Calculations on C:Hf0.5Zr0.5O2 in the antipolar Pbca phase, 3.12 cation% C (no applied stress, one SQS realization with cell contents Zr16Hf15CO64) with r2SCAN+rVV10 yield a Q_Bader(C), mean of 2.36 e, a Q_Bader(Hf), mean of 2.73 e, a Q_Bader(Zr), mean of 2.69 e and a Q_Bader(O), mean of -1.35 e. Calculations on polar orthorhombic Hf0.5Zr0.5O2 with C substituting for 12.5% of the cations (no applied stress, one SQS realization with cell contents Hf14Zr14C4O64) with r2SCAN+rVV10 yield a Q_Bader(C), mean of 2.37 e, a Q_Bader(Hf), mean of 2.72 e, a Q_Bader(Zr), mean of 2.67 e and a Q_Bader(O), mean of -1.33 e. With r2SCAN+rVV10, we obtain for monoclinic ZrO2 (P21/c) alloyed with C at 3.12% of the metal sites (no applied stress, one SQS realization with cell contents Zr31CO64) a Q_Bader(C), mean of 2.39 e, a Q_Bader(Zr), mean of 2.68 e and a Q_Bader(O), mean of -1.34 e.